formula; symmetry; system; experiment; theory; remark; result
LiAgIn2; #225; -; -; PBEsol; -; "density of states within about 0.2 eV of the Fermi level 0.296 states/eV per atom; mean Fermi velocity 12.48 10⁵ m/s; Drude plasma energy (mean over directions) 7.766 eV; resistivity times mean free path, ρλ (mean over directions) 10.28 10⁻¹⁶ Ω m²"
L12 FePt3; Pm-3m; +3% uniaxial strain along [110], other dimensions held; unstrained FePt3 (Cu3Au type, Pm-3m): ordered moment = 3.3 μB (for Fe, 0 K, saturation moment); AM05; not the ground state; "density of states within about 0.2 eV of the Fermi level 1.225 states/eV per atom; mean Fermi velocity 2.866 10⁵ m/s; spin polarisation near the Fermi level -44.27 %; largest spin moment on one atom 3.268 μB"